Simulation summary

* Si at the Σ11 (113)[1-10] symmetric tilt grain boundary in fcc Al, boundary loaded with 1.08 solute atoms per nm²: DFT-PBEsol (remark: the same calculation in r2SCAN missed its lab check) lowest segregation energy E_seg,min with respect to the most stable solute site in bulk Al (negative if bound) -0.10 eV